At the DFT-HSE06 level, Ta3Cr2 [R-3m] shows a formation enthalpy of 0.35 eV/atom. At the MACE-MPA-0 (machine-learned potential) level, Nb3V [Cmcm] shows a min. optical phonon freq. at Γ (imag. as negative) of 103.2 cm^-1. At the AM05 level, MnNb3Ta2 [R-3m, #166] shows a density of electronic states g(E) within roughly 0.2 eV on either side of the Fermi level of 0.543 states/eV per atom. At the PET-OMat-S (machine-learned potential) level, MgGeN2 [R3m, #160] shows a C44 of 54.93 GPa, a Poisson's ratio from the Hill-averaged bulk and shear moduli of 0.266, a polycrystalline P-wave velocity of 7.191 km s⁻¹, a transverse wave speed cT in a polycrystalline solid of 4.059 km s⁻¹ and a ΘD (elastic) of 582.0 K. At the DFT-r2SCAN level, Ca3N2 [P63/mmc, #194] shows a computed band gap Eg of 1.06 eV. Measurements on Ca3N2 (α, anti-bixbyite, Ia-3) find a band gap of 1.55 eV. At the rSCAN level, chalcopyrite SnCdP2 [I-42d, #122] ([001], [100] shear strain component = +2.25%) shows a computed band gap Eg of 0.73 eV. Experimentally, unstrained SnCdP2 (I-42d) has a band gap of 1.16 eV (300 K, reflectance spectra). At the evGW0@r²SCAN level, HfRb2Br6 [I4/m, #87] shows a computed band gap Eg of 5.98 eV. According to DFT-HSE06, Mo2TaSi2C5 [P3m1, #156] has a min. optical phonon freq. at Γ (imag. as negative) of 63.81 cm^-1. According to DFT-PBEsol, ScTaO4 [I-4m2] has a conduction-band effective mass of 0.48 mₑ. At the SevenNet-l3i5 (machine-learned potential) level, Ca3SrCl4Br4 [Cm, #8] shows a volume per atom of 30.6 A^3/atom. According to AM05, Cu7Co [Fm-3m, #225] (remark: not the ground state; doubtful: it includes the strain energy of another functional's geometry) has a formation enthalpy of 0.09 eV/atom. According to DFT-HSE06, WO3 [Pbcn, #60] (+1% [100] uniaxial strain, lateral dimensions fixed) has a min. optical phonon freq. at Γ (imag. as negative) of 52.83 cm^-1. At the PET-OMAD-S (machine-learned potential) level, SnSi3 [Cmcm, #63] (remark: without LO-TO splitting) shows a top zone-centre optical mode of 461 cm^-1. At the SCAN+rVV10 level, HfMgN2 [I41/amd, #141] shows a formation enthalpy of -1.80 eV/atom. At the r²SCAN+SOC level, Si3C [Imm2, #44] (cell parameters taken from Ge3C) shows a density of electronic states g(E) within roughly 0.2 eV on either side of the Fermi level of 0.071 states/eV per atom. At the r²SCAN+D3(BJ) level, GeTe2 [P21/c, #14] shows a min. optical phonon freq. at Γ (imag. as negative) of 25.49 cm^-1.